Simulation summary

gas-phase dissociation MnCp(CO)(SMe2) → Mn(CO)(SMe2) + Cp by ωB97M-V//ωB97X-D3(BJ) (remark: not checked against measurements; spin-contaminated) -> bond dissociation energy (BDE) at 0 K 3.78 eV
the reaction CH3CHCHC* → CH2CHCHC* + H* on Mo/Si-terminated tetragonal MoSi2(110) by RPBE//rev-vdW-DF2 -> activation energy from the adsorbed reactant 1.26 eV
hexagonal La2O3 (P-3m1), Cu on La's site, charge +2, spin 1, about C1 symmetry, nucleus: La with 7 O at 2.29 to 2.69 Å, 2.67 Å from the atom with the most spin by DD-PBE0 on HSE06 geometries (remark: a lower, rearranged state exists) -> Voronoi atomic spin population ρ 0.014 electrons
a Si dangling bond (backed by two Si and one O) near the interface of Al2O3 on Si(001), 0.6 Å into the Si from interface 1, the upper (001) face of Si against Al2O3, total charge 0, reaction: Si• + H2S → Si-SH + H by LC-ωPBE + transition-state theory with a kT/h prefactor (remark: one path at one site in one model; the bonds that change differ from those named; the released atom ends up bonded, not free; only one step of a longer route, starting from an intermediate; not checked against measurements) -> log10(k_reverse [s⁻¹]) at 125 °C, incl. ZPE 8.2, log10(k_reverse [s⁻¹]) at 400 °C, incl. ZPE 10.3